{"formula": "WCo₈", "sg": "I4/mmm", "xc": "r2SCAN + spin-orbit coupling", "magnetic anisotropy constant K [MJ/m³]": -3.83, "magnetocrystalline anisotropy (MCA) [meV per magnetic atom]": -0.30}
{"formula": "EuMgGe", "sg": "Pnma", "xc": "r2SCAN+U", "Curie–Weiss temperature [K]": -9.3}
{"formula": "Rb₃AcU₂Te₆", "sg": "C2/m", "xc": "r2SCAN+rVV10 shifted to the HSE06 gap", "E_onset (direct absorption, α = 10/μm) [eV]": 3.47}
{"formula": "YAuGeTe3", "sg": "Cmcm", "xc": "r2SCAN+rVV10", "zz component of the Au electric-field-gradient tensor in its principal axis system [×10²¹ V/m²]": -2.87, "quadrupole asymmetry parameter for gold": 0.63, "magnitude of the Au quadrupole coupling constant [MHz]": 38.0, "highest-frequency Au NQR line [MHz]": 20.2}
{"formula": "AgPdRhO4", "sg": "Imma", "xc": "HSE06 + spin-orbit coupling", "undoped Seebeck coefficient at 600 K [μV K⁻¹]": -641, "undoped Seebeck coefficient at 900 K [μV K⁻¹]": -429}
{"formula": "FeRh₄Ir₄", "sg": "I4/mmm", "xc": "r2SCAN + spin-orbit coupling", "magnetic anisotropy constant K [MJ/m³]": 5.84, "magnetocrystalline anisotropy (MCA) [meV per magnetic atom]": 4.5}
{"formula": "Tl2HfSe3", "sg": "P21/m", "case": "Se vacancy, site 2e at 0.13 0.25 0.69", "xc": "HSE06", "remark": "further charges may be stable", "trap level Et − Ev (+1/+2) [eV]": 0.53, "trap depth Ec − Et (+1/+2) [eV]": 0.49, "trap level Et − Ev (0/+1) [eV]": 0.73, "trap depth Ec − Et (0/+1) [eV]": 0.30}
{"formula": "Hg2GeO4", "sg": "Fddd", "case": "interstitial Hg, in equilibrium with the phases into which the crystal would decompose", "xc": "r2SCAN+rVV10 with HSE06 band edges", "remark": "further charges may be stable", "E_form at the VBM (q = +2) [eV]": -0.83, "E_form at the VBM (q = +1) [eV]": 1.11}